Computed values

crystal	space group	method	formation energy [eV per atom]
C₄H₁₆B₅NO₁₁	P1	r²SCAN+rVV10	-1.26